Calculated properties

compound & space group & case & method & remark & result \\
\hline
elementary step HCOOH* + Br* ⟶ HCOO* + HBr* on Br-precovered Mo(321) at 6.3 Br per nm² & - & slab cell with a surface area of 1.11 nm² & optB88-vdW//rev-vdW-DF2 & the same calculation in rev-vdW-DF2 missed its lab check on clean surfaces' barriers; the layer rearranges into a higher form than its reference, and a lower one may exist & activation barrier from the separately adsorbed reactants 1.14 eV; reverse activation barrier from the separately adsorbed products 0.30 eV \\
rock salt GaN with Be on 4.17% of the cation sites and Si on 4.17% of the cation sites & - & stress-free, one quasi-random Ga44Be2Si2N48 cell & r2SCAN+rVV10 & - & effective coordination number of Ga 5.9; mean bond length of Ga 2.097 Å; effective coordination number of Si 5.9; mean bond length of Si 1.949 Å; effective coordination number of Be 3.0; mean bond length of Be 1.729 Å \\
oxygen vacancy (V_O) close to the interface between amorphous HfO₂ and amorphous SiO₂ & - & in the amorphous HfO₂, 0.3 Å away from interface 1 & TASK & one site in one model; the glass itself may hold the carrier; the same calculation in HSE06 missed its lab check & transition level above valence band of amorphous HfO2 (0/-1) 4.37 eV; transition level above valence band of amorphous HfO2 (-1/-2) 4.62 eV \\
(Zn, Ta) co-doped rutile TiO₂ with 1 Zn and 2 Ta on Ti sites in 16 formula units & - & space group Cm, lowest-energy configuration sampled, fully relaxed at zero pressure & r2SCAN+rVV10 & not checked against measurements; the rutile cell can't hold a distortion that may lower it & effective coordination number of Ta 6; largest displacement of Ta from its ideal site 0.04 Å; mean bond length of Zn 2.058 Å; shortest bond of Zn 2.048 Å; effective coordination number of Zn 6; largest displacement of Zn from its ideal site 0.03 Å \\
gaseous Br2 & - & name: bromine & binary-encounter-Bethe (BEB) theory on G0W0 levels//ωB97X-D3(BJ) & not checked against measurements & total electron-impact ionization cross section at 12 eV 0.429 Å²; total electron-impact ionization cross section at 15 eV 1.73 Å²; total electron-impact ionization cross section at 20 eV 3.97 Å²; total electron-impact ionization cross section at 30 eV 6.59 Å²; total electron-impact ionization cross section at 50 eV 8.34 Å²; total electron-impact ionization cross section at 70 eV 8.42 Å² \\
TiN (100) surface, bare before adsorption, with 8.4 × 10¹⁴ S atoms/cm² adsorbed & - & reaction 1/2 S2(g) → S(surface), 0.71 nm² slab cell & RPBE//r2SCAN+rVV10 & not checked against measurements; a rebuilt layer, which a real surface needn't reach; the slab may be too thin & mean reaction energy (from zero up to this coverage) -0.81 eV; mean reaction energy (from 5.6 per nm² up to this coverage) -0.51 eV \\
Si(100)-(2×1), with one H on each dimer atom & - & reaction Si-H* + Al(OiPr)3 → Si-Al(OiPr)2* + iPrOH (ligand exchange on a hydrogen-ended surface), 1.18 nm² cell & HSE06-D3(BJ)//r2SCAN+rVV10 with a ωB97M-V cluster correction & not checked against measurements; crowded by its periodic images & activation barrier (from the adsorbed state) 1.11 eV; transition-state energy (relative to the separated reactants) 0.25 eV; reverse barrier (from the adsorbed products) 0.99 eV \\
monoclinic zirconia & P2₁/c & Nb substitutional on Zr paired with a F substitutional on O, charge 0, spin 1, on the O site with 3 Zr at a mean 2.09 Å, about C1 symmetry, nucleus: O with 3 Zr at 2.14 to 2.24 Å and 1 Nb at 2.18 Å, 2.18 Å from the atom with the most spin & hybrid DFT (HSE06) & - & isotropic ¹⁷O hyperfine coupling a 2.34 MHz; axial ¹⁷O hyperfine coupling b (A∥ = a + 2b) 1.53 MHz; quadrupole coupling eQVzz/h of ¹⁷O -1.41 MHz; field-gradient asymmetry η 0.38; net spin on the atom (in its Voronoi cell) 0.057 electrons; net s spin on the atom (in its PAW sphere) -0.001 electrons \\
AlH(CH3) adsorbed on Al-terminated D023-ZrAl3(110) & - & - & rev-vdW-DF2 & - & shortest bond from adsorbate Al to surface Al 2.66 Å; shortest bond from adsorbate Al to surface Zr 2.79 Å; shortest bond from adsorbate H to surface Al 1.72 Å; Al-C bond length within the adsorbate 1.97 Å; C-H bond length within the adsorbate 1.10 Å; Al-H bond length within the adsorbate 1.86 Å \\
amorphous In-Zn oxide (In:Zn = 1:5) & - & Zn atom (bonded to 4 O; 2.51 Å from the defect) at an O vacancy (charge +2; the missing O was bonded to 4 Zn; nearest metals Zn at 1.9 Å, Zn at 2.2 Å, Zn at 2.5 Å, Zn at 2.5 Å and Zn at 3.3 Å) & HSE06 on r2SCAN geometries & such values missed their lab check; a learned potential made the glass & quadrupole coupling C_Q of ⁶⁷Zn -16.9 MHz \\
amorphous In-Ga oxide (In:Ga = 1:1) & - & O atom (bonded to 1 In and 2 Ga; 2.30 Å from the defect) at an O vacancy holding one H (charge -1; as H on metal; the missing O was bonded to 2 In and 2 Ga; nearest metals Ga at 1.9 Å, In at 2.1 Å, In at 2.2 Å, Ga at 2.3 Å and Ga at 3.6 Å) & DFT (r2SCAN) & not checked against measurements; a learned potential made the glass; metals trap two of the electrons, and in HSE06 such forms are almost never as stable as charge +1; without the cell's charged background, about 0.2 eV higher per unit of positive charge; with the core hole its sign may differ & initial-state O 1s binding-energy shift (relative to its element's mean in the defect-free film) 0.14 eV; initial-state O 1s binding-energy shift (relative to the same atom without the defect) 0.05 eV \\
N₂O adsorbed on the W(110)(2×1)-O surface with O in threefold hollows at 1/2 ML & - & coverage 0.88 per nm², reacted: split into N2 (on W) and O (on W), 1 N-O bond opened & r2SCAN+rVV10 & not checked against measurements; other products may be lower & reactive adsorption energy from the gas (negative if exothermic) -4.84 eV \\
tantalum hemicarbide & P3̄m1 & Cr substitutional on Ta, element-rich limits at μi = μi(pure element) or where a vacancy formation energy reaches zero, other compounds neglected & optB86b-vdW on r2SCAN geometries & not checked against measurements & solution energy (Ta-rich, Cr from bulk Cr) 1.45 eV; solution energy (C-rich, Cr from bulk Cr) 0.46 eV \\
carbon & Fd3̄m & substitutional Se, μ_tot(q = -1) = 1 μB, μ_tot(q = -2) = 0 μB, q = -1 in a metastable atomic configuration & DD-r2SCAN & such values missed their lab check & vertical photoionization energy (electron release from charge -2) 1.10 eV; vertical emission energy if radiative (hole capture at charge -2) 4.49 eV \\
theta-alumina & - & Hf substitutional on Al paired with a Hf substitutional on Al, lowest-energy configuration for each charge state & hybrid DFT (HSE06) & the pair may not be bound; not checked against measurements & change in formation energy at a hydrostatic volume change of -1.5% (charge +2, Fermi level at the valence band top) 418 meV; change in formation energy at a hydrostatic volume change of +1.5% (charge +2, Fermi level at the valence band top) -412 meV; change in formation energy at -2% biaxial strain in the (001) plane (charge +2, Fermi level at the valence band top) 850 meV; change in formation energy at +2% biaxial strain in the (001) plane (charge +2, Fermi level at the valence band top) -881 meV; change in formation energy at -1% strain under uniaxial stress along [100] (charge +2, Fermi level at the valence band top) 90 meV; change in formation energy at +1% strain under uniaxial stress along [100] (charge +2, Fermi level at the valence band top) -95 meV \\
the reaction Mo(cyclo[CCHCHCHCH])(Cp)* → Mo(Cp)* + cyclo[CCHCHCHCH]* on Si-terminated hexagonal MoSi2(10-11) & - & - & harmonic transition-state theory on r2SCAN+rVV10//rev-vdW-DF2 & the same calculation in rev-vdW-DF2 missed its lab check on barriers; the saddle has no imaginary mode on a rigid slab & log10 of the forward rate constant in s⁻¹ (200 °C) 9.2; log10 of the forward rate constant in s⁻¹ (300 °C) 9.8; log10 of the forward rate constant in s⁻¹ (400 °C) 10.3; log10 of the backward rate constant in s⁻¹ (300 °C, per site at unit coverages) 6.4 \\
sulfur interstitial in the subsurface region of Pt(111) & - & S in its lowest-energy position at 2.15–4.3 Å depth, 2.1 atoms nm⁻² & BEEF-vdW on rescaled rev-vdW-DF2 geometries & the same calculation in rev-vdW-DF2 missed its lab check on pure metals; in this small cell a structure with slid planes lies lower & absorption energy (S taken from gaseous H2S minus H2, negative if exothermic) 2.14 eV; energy relative to S on the surface 3.93 eV \\
4H-SiC (P63mc) with Tl on 2.78% of the C sites (1.3×10²¹ cm⁻³) & - & periodic array of neutral dopants, site beside 4 Si (hexagonal), at the undoped r2SCAN lattice, site symmetry 3m, no spin-orbit coupling & TASK on r2SCAN geometries & not checked against measurements; another form is close in energy, and other methods may prefer it & calculated change in the band gap on doping (between the host-like band edges) 0.178 eV \\
α-cristobalite SiO2(101) with 4.9 single silanols per nm² & - & N atom (in C2H9N2Si; bonded to 2 H and Si; accepting an H bond from O, donating an H bond to O) of the adsorbed product of the step O-SiH(NMe2)2* + NH3 → O-SiH(NH2)(NMe2)* + HNMe2 (earlier: SiH(NMe2)3 binds at O-H and loses NMe2 as HNMe2), coverage 0.61 per nm² & r2SCAN on r2SCAN+rVV10 geometries & the product may have lower forms & Bader charge of N (ground state) -1.63 e; Bader charge of N (with the core hole, counting its charge) -1.38 e; adsorbate's gain of Bader electrons with the core hole (which overstates the charge transfer) 0.14 \\
HZO & Pc & Rh substitutional on Hf, polar orthorhombic phase, Hf and Zr in alternate (001) planes, charge -2, spin 1/2, about C1 symmetry, nucleus: Zr with 7 O at 1.96 to 2.29 Å, 3.49 Å from the atom with the most spin & hybrid DFT (HSE06) & hardly checked against measurements for such a metal; the isotropic part is numerically unsure by about 3 MHz; the isotropic part lacks core polarization & principal ⁹¹Zr hyperfine value (smallest in size) 0.48 MHz; principal ⁹¹Zr hyperfine value (middle in size) 1.33 MHz; principal ⁹¹Zr hyperfine value (largest in size) 2.07 MHz \\
gas-phase formation of RuO(OH)₃F and HF from RuO(OH)₂F₂ and H₂O by protonolysis & - & - & transition-state theory with Eckart tunneling on ωB97M-V//ωB97X-D3(BJ) & this method missed its lab check on rates & log10 of the reaction probability per collision (100 °C, high-pressure limit) -8.1; log10 of the reaction probability per collision (200 °C, high-pressure limit) -7.4; log10 of the reaction probability per collision (300 °C, high-pressure limit) -7.0; log10 of the reaction probability per collision (400 °C, high-pressure limit) -6.6 \\
Ru(0001), with a full layer of H in fcc hollows & - & C atom (in C8H22N2Si; bonded to 3 H and C; C-C 1.53 Å) of reacted SiH2(NHtBu)2 (turned into C8H23N2Si (with H from the slab, on Ru)), coverage 0.63 per nm² & r2SCAN on r2SCAN+rVV10 geometries & other products may be lower; the hole is probably overscreened in this small cell & Bader charge of C (with the core hole, counting its charge) -1.11 e; adsorbate's gain of Bader electrons with the core hole (which overstates the charge transfer) 0.34 \\
Nb(110) surface carrying 9.8 adsorbed iodine atoms per nm², with no termination before adsorption & - & removal of one surface atom as NbI3(g), 0.92 nm² slab cell & r2SCAN+rVV10 & not checked against measurements; a rebuilt layer, which a real surface needn't reach; an upper bound & removal energy (at the easiest site found, with any ligands taken from the surface) 3.08 eV \\
amorphous HfO₂ surface with OH at an areal density of 6.7 nm⁻² & - & C atom (in C6H18N3Zr; bonded to 3 H and N; one of 6 alike) of the adsorbed product of the step O-H* + Zr(NMe2)4 → O-Zr(NMe2)3* + HNMe2, adsorbed at an areal density of 0.84/nm² & r2SCAN on r2SCAN+rVV10 geometries & one small patch, and a learned potential made the glass; the product may have lower forms & Bader charge of C (ground state) 0.36 e; Bader charge of C (with the core hole, counting its charge) -0.76 e; adsorbate's gain of Bader electrons with the core hole (which overstates the charge transfer) 0.11; range of the initial-state C 1s shifts over the like atoms (highest less lowest) 0.56 eV \\